Relaxed structures from a DFT study of these cases:
- Ni in place of one Si atom in the top plane of the Si/Ti-terminated Ti5Si3(0001) surface
- Ni in place of one Si atom 2.6 Å below the Si/Ti-terminated Ti5Si3(0001) surface
- Ni in place of one Si atom 5.1 Å below the Si/Ti-terminated Ti5Si3(0001) surface

They can include metastable forms, forms that only their symmetry keeps from distorting, and reference structures, such as a clean host or a free molecule. Many lattices were held, and may come from another functional. Learned potentials proposed many of the starting structures, and made any amorphous part.

A slab (1 Ni, 17 Si and 28 Ti atoms), relaxed in rev-vdW-DF2 with the first 16 atoms held:
46
Lattice="7.4436 0 0 -3.7218 6.4463 0 0 0 26.3" pbc="T T F"
Si 2.915 0 5.5
Ti 5.585 0 5.5
Ti 0.929 1.609 5.5
Si -1.458 2.524 5.5
Si 2.264 3.922 5.5
Ti -2.793 4.837 5.5
Ti 3.722 2.149 6.776
Ti 0 4.298 6.776
Ti 1.858 0 8.052
Si 4.529 0 8.052
Ti -0.929 1.609 8.052
Si 1.458 2.524 8.052
Si -2.264 3.922 8.052
Ti 2.793 4.837 8.052
Ti 3.722 2.149 9.328
Ti 0 4.298 9.328
Si 2.923 0 10.605
Ti 0.923 1.597 10.605
Si -1.461 2.531 10.603
Si 2.26 3.915 10.605
Ti -2.799 4.848 10.608
Ti 1.877 6.446 10.605
Ti 3.722 2.148 11.877
Ti 0.001 4.297 11.877
Ti -0.921 1.596 13.143
Ti 1.855 0.002 13.156
Si 1.461 2.528 13.152
Si -2.261 3.917 13.15
Ti 2.793 4.841 13.156
Si 0.802 6.445 13.152
Ti 3.726 2.149 14.449
Ti -0.002 4.295 14.449
Si 2.96 0.005 15.747
Ti 0.922 1.571 15.655
Si -1.46 2.529 15.714
Si 2.238 3.885 15.747
Ti -2.807 4.862 15.686
Ti 1.9 6.434 15.655
Ti 3.814 2.191 17.143
Ti -0.082 4.239 17.143
Ti -0.824 1.428 18.018
Ni -2.285 3.959 18.01
Ti 2.835 4.899 18.105
Ti -1.938 6.441 18.105
Si 1.508 2.534 18.205
Si 0.774 6.408 18.205

A slab (1 Ni, 17 Si and 28 Ti atoms), relaxed in rev-vdW-DF2 with the first 16 atoms held:
46
Lattice="7.4436 0 0 -3.7218 6.4463 0 0 0 26.3" pbc="T T F"
Si 2.915 0 5.5
Ti 5.585 0 5.5
Ti 0.929 1.609 5.5
Si -1.458 2.524 5.5
Si 2.264 3.922 5.5
Ti -2.793 4.837 5.5
Ti 3.722 2.149 6.776
Ti 0 4.298 6.776
Ti 1.858 0 8.052
Si 4.529 0 8.052
Ti -0.929 1.609 8.052
Si 1.458 2.524 8.052
Si -2.264 3.922 8.052
Ti 2.793 4.837 8.052
Ti 3.722 2.149 9.328
Ti 0 4.298 9.328
Si 2.921 0 10.606
Ti 5.599 0 10.603
Ti 0.923 1.599 10.603
Si -1.459 2.53 10.598
Si 2.263 3.916 10.598
Ti -2.799 4.847 10.603
Ti 3.729 2.148 11.882
Ti 0.007 4.298 11.882
Ti 6.527 1.585 13.126
Ti 2.805 4.861 13.126
Ti 1.86 0 13.161
Si 4.517 0 13.18
Si 1.463 2.537 13.178
Si 5.185 3.91 13.178
Ti 3.705 2.084 14.458
Ti -0.016 4.363 14.458
Ti 5.706 0 15.611
Ni 3.051 0 15.708
Ti 0.939 1.581 15.683
Si -1.447 2.548 15.651
Si 2.275 3.898 15.652
Ti -2.783 4.866 15.684
Ti 3.787 2.249 17.167
Ti 0.065 4.198 17.167
Ti 2.006 0 17.866
Ti -0.866 1.583 18.032
Ti 2.855 4.863 18.032
Si 4.594 0 18.068
Si 1.512 2.46 18.308
Si -2.21 3.987 18.308

A slab (1 Ni, 17 Si and 28 Ti atoms), relaxed in rev-vdW-DF2 with the first 16 atoms held:
46
Lattice="7.4436 0 0 -3.7218 6.4463 0 0 0 26.3" pbc="T T F"
Si 2.915 0 5.5
Ti 5.585 0 5.5
Ti 0.929 1.609 5.5
Si -1.458 2.524 5.5
Si 2.264 3.922 5.5
Ti -2.793 4.837 5.5
Ti 3.722 2.149 6.776
Ti 0 4.298 6.776
Ti 1.858 0 8.052
Si 4.529 0 8.052
Ti -0.929 1.609 8.052
Si 1.458 2.524 8.052
Si -2.264 3.922 8.052
Ti 2.793 4.837 8.052
Ti 3.722 2.149 9.328
Ti 0 4.298 9.328
Si 2.917 0.004 10.606
Ti 5.618 0.009 10.582
Ti 0.906 1.586 10.582
Si -1.461 2.53 10.635
Si 2.26 3.923 10.606
Ti -2.791 4.834 10.641
Ti 3.738 2.17 11.865
Ti -0.026 4.294 11.865
Si 4.518 0.004 13.137
Ti -0.899 1.558 13.146
Si 1.46 2.536 13.137
Ti 2.823 4.871 13.143
Ti -1.907 6.437 13.143
Ni -2.248 3.894 13.181
Ti 3.732 2.183 14.399
Ti -0.034 4.307 14.399
Si -1.48 2.563 15.621
Si 2.94 0.015 15.666
Ti 5.622 0.017 15.684
Ti 0.896 1.587 15.684
Si 2.24 3.908 15.666
Ti -2.812 4.872 15.662
Ti 3.732 2.164 17.127
Ti -0.018 4.298 17.128
Ti -0.947 1.641 18.045
Ti 1.881 0.011 18.06
Ti 2.773 4.823 18.061
Si 4.561 0.008 18.252
Si 1.435 2.501 18.251
Si -2.293 3.973 18.274
